hydroxylated monoclinic HfO2(-111), with 2.3 terminal OH and 2.3 bridging OH per nm², loss peak (mostly the O-H stretch of OH bonded to Hf) in the infrared difference spectrum (after less before, reacting groups only, field normal to the surface, 20 cm-1 line width) of the step O-H* + HfCl4 → O-HfCl3* + HCl, 1.3 nm² cell
functional: r2SCAN+rVV10
remark: such values missed their lab check in r2SCAN+rVV10; the product may have lower forms
harmonic wavenumber: 3811 cm-1

oxygen vacancy in low-density amorphous InGaZnO4 (5.24 g/cm³), mean over samples
functional: HISS
remark: a learned potential made the glass; not checked against measurements
long-range migration barrier from the deepest site (charge +2): 1.88 eV

amorphous In-Ga-Zn oxide (In:Ga:Zn = 1:2:1), In atom (with a share of the trapped electrons; neighbours O at 2.09, 2.12 and 2.21 Å; nearest metal Ga at 2.56 Å; 6.19 Å from the defect) at interstitial H (charge -1; as a hydroxyl; nearest metals Zn at 2.3 Å, Ga at 2.4 Å, Zn at 2.9 Å, In at 2.9 Å and Ga at 3.0 Å)
functional: r2SCAN
remark: such values missed their lab check, which had only other elements; a learned potential made the glass; metals trap two of the electrons, and in HSE06 such forms are almost never as stable as charge +1; includes a lasting rearrangement of the glass
quadrupole coupling C_Q of ¹¹⁵In: -394 MHz
field-gradient asymmetry η: 0.56

parallel bilayer of WS2 with its upper layer shifted 1/6 of the cell's long diagonal from AbA AbA stacking, at +1% biaxial strain, sites lettered from the bottom, anions in capitals, AbA BcB is at 1/3
functional: r2SCAN+rVV10
remark: not checked against measurements
energy relative to AbA BcB stacking: 42.92 meV per unit cell
interlayer spacing between the facing atomic planes: 3.470 Å
electrostatic potential step (vacuum above minus below): -9.2 mV

beta-trisilicon tetranitride, P_i
functional: DD-RSH-CAM
distance from the P atom to its nearest neighbour, N (charge +3): 1.79 Å
distance from the P atom to its nearest neighbour, N (charge +2): 1.87 Å
distance from the P atom to its nearest neighbour, N (charge +1): 1.86 Å
distance from the P atom to its nearest neighbour, N (charge 0): 1.89 Å
distance from the P atom to its nearest neighbour, N (charge -1): 1.98 Å
distance from the P atom to its nearest neighbour, Si (charge -3): 2.27 Å

1H-MoS2 monolayer, free-standing, with one top-side S point vacancy and one Ca atom, where it lands from above, in a periodic sheet of 80 atoms
functional: HSE06+rVV10 on r2SCAN+rVV10 geometries
highest filled level relative to the vacuum (on the atom's side): -5.32 eV
lowest empty level relative to the vacuum (on the atom's side): -3.87 eV

amorphous SiO2 with 4.1 OH per 100 Å² of surface, reaction [C2F3O2]* + Mo(CO)6 → [C2F3O2]Mo(CO)5* + CO at a full inhibitor layer of CF3COOH (bound by CF3COOH + OH* → C2O2F3* + H2O; 3.4 per nm²), 1.45 nm² cell, gas at 10 Pa
functional: transition-state theory on r2SCAN+rVV10
remark: not checked against measurements; one patch of a glass that a learned potential made; the slab has a lower form; with estimated vibrations
Arrhenius activation energy of desorption of the gaseous product (250 °C): 0.06 eV
log10 of the prefactor of desorption of the gaseous product in s⁻¹ (250 °C): 13.5
log10 of the rate constant of desorption of the gaseous product in s⁻¹ (250 °C): 12.9

an O vacancy in amorphous In-Ga oxide (In:Ga = 1:1), 180-atom sample no. 8
functional: HSE06
remark: a learned potential made the glass; not checked against measurements
long-range migration barrier from the deepest site (charge +2): 1.72 eV